Calculated properties

WSSe, sheet, two layers, turned 180°, S over W by HSE06 → calculated band gap 1.57 eV
Pt₂BiSn (No. 187) by PET-OMAD-S (machine-learned potential) → formation energy -0.40 eV per atom